trimethylsilylated α-cristobalite SiO$_2$(101) (2.4 OSiMe3/nm², 2.4 OH/nm²), C atom (bonded to 2 H, C and Al; C-C 1.53 Å, C-Al 1.97 Å; one of 2 alike) of intact adsorbed AlEt3, areal coverage of 0.61 per square nanometer
functional: r²SCAN ΔSCF on r²SCAN+rVV10 geometries
remark: its lab check passed, but had no case like this; one of several forms of this termination
C 1s core-level binding energy (CLBE, from the surface's pre-adsorption vacuum level, aligned to one measured peak): 287.52 eV

clean Ru(0001), C atom (bonded to 2 C and N, and to Ru of the surface; C-C 1.42 to 1.44 Å, C-N 1.42 Å, C-surface Ru 2.35 Å) of intact adsorbed benzotriazole, areal coverage of 0.99 per square nanometer
functional: PBEsol ΔSCF on r²SCAN+rVV10 geometries
remark: its lab check passed, but had no case like this
C 1s XPS peak position on a Fermi-referenced binding-energy scale calibrated with one measured line: 285.64 eV

half-monolayer (2×1) phase of O in triply coordinated sites on Mo(110), C atom (in C8H10O2Ru; bonded to 3 C and Ru; one of 2 alike) of reacted tricarbonyl(2,3-dimethylbutadiene)ruthenium (split into C8H10O2Ru (on Mo and O) and CO (on Mo)), areal coverage of 0.89 per square nanometer
functional: PBEsol ΔSCF on r²SCAN+rVV10 geometries
remark: its lab check passed, but had no case like this; other products may be lower
C 1s XPS peak position on a Fermi-referenced binding-energy scale calibrated with one measured line: 284.98 eV

hydroxylated monoclinic HfO2(-111), with 2.3 terminal OH and 2.3 bridging OH per nm², C atom (bonded to H and 2 N) of intact adsorbed imidazole, coverage 0.76 per nm²
functional: r²SCAN ΔSCF on r²SCAN+rVV10 geometries
remark: its lab check passed, but had no case like this
C 1s core-level binding energy (CLBE, from the surface's pre-adsorption vacuum level, aligned to one measured peak): 292.26 eV

clean Ir(111), C atom (bonded to O and 2 C, and to Ir of the surface; C-O 1.40 Å, C-C 1.49 to 1.51 Å, C-surface Ir 2.18 Å) of intact adsorbed acetylacetone (enol), areal coverage of 0.98 per square nanometer
functional: RPBE ΔSCF on r²SCAN+rVV10 geometries
remark: its lab check passed, but had no case like this
C 1s XPS peak position on a Fermi-referenced binding-energy scale calibrated with one measured line: 285.16 eV

bare α-Al2O3(0001), C atom (bonded to O and 2 C) of intact adsorbed hexafluoroacetylacetone (enol), coverage 0.73 per nm²
functional: PBEsol ΔSCF on r²SCAN+rVV10 geometries
remark: its lab check passed, but had no case like this; at best metastable, as a reacted form is lower; a bond of the surface opens
C 1s core-level binding energy (CLBE, from the surface's pre-adsorption vacuum level, aligned to one measured peak): 292.36 eV